MACE-MPA-0 (machine-learned potential) run on Ru2P [Fm-3m, no. 225], (111) slab, t_film = 9.5 Å finished: surface energy γ = 1.67 J/m^2